DFT results

When Mg₂FeV₃O₁₁ (magnesium iron vanadium oxide) in #2 is calculated with r2SCAN+U, the 3d orbital population per Fe atom (occupied states) is 5.6, the occupied Fe 3d band centre relative to the VBM is -5.71 eV, the 3d orbital population per V atom (occupied states) is 2.9, the occupied V 3d band centre relative to the VBM is -3.31 eV, the 2p orbital population per O atom (occupied states) is 4.9 and the occupied O 2p band centre relative to the VBM is -2.36 eV.

We ran r²SCAN on the Cr-Fe-Ni compound CrFeNi₂ in #119 and found that its mean Bader atomic volume of chromium is 10.2 Å3, its mean Bader atomic volume of iron is 11.3 Å3 and its mean Bader atomic volume of nickel is 12.1 Å3.